SnCl4 on clean Cu(111), coverage 1.14 per nm², reacted: split into SnCl2 (on Cu) and 2 × Cl (on Cu), 2 Sn-Cl bonds opened; r2SCAN+rVV10; shortest bond from adsorbate Sn to surface Cu: 2.71 angstrom; shortest bond from adsorbate Cl to surface Cu: 2.36 angstrom